First-principles data

According to r2SCAN, the (10-10) surface of Tm3Mg2Al in P-3m1 has an electron work function of 3.47 eV.